Computed values

| Compound | Symmetry | Method | Result |
|---|---|---|---|
| CsNa2TiCl6 | P1 | r2SCAN+U+rVV10 | site moments (Ti) 0.84 μB |
| Li$_{2}$BaNpF$_{8}$ | C2 | r²SCAN | site moments (Np) 2.61 μB |
| β-CrAsO$_{4}$ | - | r2SCAN+U | site moments (Cr) 2.41 μB |
| Ti$_{4}$Co$_{7}$Ge$_{6}$ | Im$\bar{3}$m | r²SCAN | site moments (Ti) 0.04 μB |
| Ba$_{4}$CrSn$_{3}$O$_{12}$ | Im$\bar{3}$m | r2SCAN+U | site moments (Cr) 1.79 μB |
| CsTl2CeCl6 | P21/c | r2SCAN+U | site moments (Ce) 0.99 μB |
| Yb$_{2}$(C$_{2}$O$_{4}$)(HPO$_{3}$)$_{2}$·4H$_{2}$O | P$\bar{1}$ | r²SCAN | site moments (Yb) 0.95 μB |
| MnPd12Pt3 | P4/mmm | r²SCAN | site moments (Mn) 4.19 μB |
| Na$_{3}$Ag$_{3}$CuF$_{8}$ | C2/m | r²SCAN | site moments (Cu) 0.77 μB |
| C$_{8}$H$_{20}$N$_{14}$Ni | P$\bar{1}$ | r2SCAN+rVV10 | site moments (Ni) 1.61 μB |
| KPa$_{2}$S$_{5}$ | Immm | r2SCAN+rVV10 | site moments (Pa) 0.44 μB |
| CuV4O11 | Cm | r²SCAN | site moments (Cu) 0.66 μB |
| Ba2MnScSe5 | Cmc21 | r2SCAN+rVV10 | site moments (Mn) 3.82 μB |
| CeLuCu2O2Te2 | P4mm | r²SCAN | site moments (Ce) 0.90 μB |
| Fe5Co2 | P-1 | r²SCAN | site moments (Co) 2.01 μB |
| ZrMn$_{3}$Rh$_{4}$ | Im$\bar{3}$m | r²SCAN | site moments (Zr) -0.22 μB; site moments (Mn) 3.96 μB; site moments (Rh) 0.55 μB |
| Fe$_{2}$RhPd | P4/mmm | r²SCAN | site moments (Fe) 3.38 μB; site moments (Rh) 0.98 μB; site moments (Pd) 0.42 μB |
| HfCo4Ru | F-43m | r²SCAN | site moments (Hf) -0.30 μB; site moments (Co) 1.85 μB; site moments (Ru) 1.29 μB |
| HfTaCo2 | Cmcm | r²SCAN | site moments (Hf) -0.10 μB; site moments (Ta) 0.18 μB; site moments (Co) 1.55 μB |
| CdMn2TiO6 | R3 | r2SCAN+U | site moments (Ti) 0.06 μB |
| K$_{2}$Cr$_{2}$TiTe$_{6}$ | C2/m | r2SCAN+rVV10 | site moments (Cr) 3.15 μB; site moments (Ti) 0.18 μB |
| Nb2Rh3In2 | R-3m | r²SCAN | site moments (Nb) 0.20 μB |
| YFe$_{4}$Ga | F$\bar{4}$3m | r²SCAN | site moments (Y) -0.30 μB; site moments (Fe) 2.71 μB; site moments (Ga) -0.12 μB |
| Yb(CH$_{3}$ON)$_{2}$(HCO$_{2}$)$_{3}$ | C2 | r²SCAN | site moments (Yb) 0.94 μB |
| K$_{3}$La$_{3}$PuO$_{8}$ | R$\bar{3}$m | r²SCAN | site moments (Pu) 3.56 μB |
| UIn2TlBr8 | P2/m | r2SCAN+rVV10 | site moments (In) -0.03 μB; site moments (U) 1.99 μB |
| Na$_{3}$LiCuTeO$_{6}$ | C2 | r²SCAN | site moments (Cu) 0.67 μB |
| NbRhIrZn | F$\bar{4}$3m | r²SCAN | site moments (Nb) 0.10 μB; site moments (Rh) 0.40 μB; site moments (Ir) 0.19 μB |
| Mn$_{2}$Co$_{3}$Zn | Cmmm | r²SCAN | site moments (Mn) 3.25 μB; site moments (Zn) -0.07 μB |
| Ba$_{4}$InN | Cmcm | r2SCAN+rVV10 | site moments (In) -0.22 μB |
| VFe$_{4}$Pd$_{15}$ | P4/mmm | r²SCAN | site moments (V) 1.57 μB |
| Cs$_{2}$OsCl$_{6}$ | Fm$\bar{3}$m | r2SCAN+rVV10 | site moments (Os) 1.21 μB; site moments (Cl) 0.05 μB |